First-principles data

InB3N3P in Amm2, orthorhombic by r2SCAN (remark: doubtful) => reflectivity at 589 nm 30.47 %, refractive index at 589 nm 2.441